Computed values

formula & space group & measured & theory & formation energy per atom [eV atom⁻¹] \\
\hline
Li7N2Br & Amm2, No. 38 & - & r2SCAN+rVV10 & -0.65 \\
PaPt2AlSi & P4/nmm, No. 129 & - & r2SCAN & -1.06 \\
Pd6PbTe2 & I4mm, No. 107 & - & r2SCAN & -0.34 \\
LiPO3 & Aem2 & LiPO3 (monoclinic, P2/c): formation enthalpy -1254.8 kJ/mol (298 K) & r2SCAN & -2.44 \\